Computed values

Sc6Ir5Pt (Cmmm), (010) surface, 13.3 Å film; PBEsol; calculated bandgap: 0.00 eV
tetragonal Pt4Au(101) surface (I4/m), 10.0 Å film; HISS; calculated bandgap: 0.00 eV
hexagonal LuPdAl(10-10) surface (P-62m), 12.4 Å film; r2SCAN+rVV10; calculated bandgap: 0.00 eV
AgSn5Sb4 (I4/mmm), (100) surface, 6.0 Å film; HSE06; calculated bandgap: 0.00 eV
tetragonal ScMnGe(001) surface (I4/mmm), 13.4 Å film; r²SCAN; calculated bandgap: 0.00 eV
At (Cmce), sheet, 3 layers; HSE12s; calculated bandgap: 1.34 eV
γ-SrRh2As2(100) surface, 8.1 Å film; r²SCAN; calculated bandgap: 0.00 eV
trigonal Ti6NO2 (P-31m); HSE06; calculated bandgap: 0.00 eV
trigonal Mo2CoNi2Si4(10-10) surface (P-3m1), 6.5 Å film; HSE06; calculated bandgap: 0.00 eV
orthorhombic TaV4Ga3(010) surface (Immm), 10.3 Å film; r²SCAN; calculated bandgap: 0.00 eV
Ta3WMo (C2/m), (100) surface, 13.1 Å film; HSE06; calculated bandgap: 0.00 eV
tetragonal Hf2FeCu(110) surface (P4/mmm), 6.6 Å film; HSE12; calculated bandgap: 0.00 eV